compound & symmetry & functional & absorption of a small sphere in water (400 to 700 nm) [μm²/μm³] & absorption of a small sphere in water (700 to 1350 nm) [μm²/μm³] \\
\hline
Mg1 Sr2 Zn7 & P-4m2 & r²SCAN & 26 & 3.7 \\
Ga3 Ta1 & I4/mmm & r²SCAN & 4.9 & 1.7 \\
Pt2 Rh4 V1 & C2/m & r²SCAN & 6.8 & 1.7 \\
In1 Sc2 Zn16 & R3m & r²SCAN & 7.8 & 3.9 \\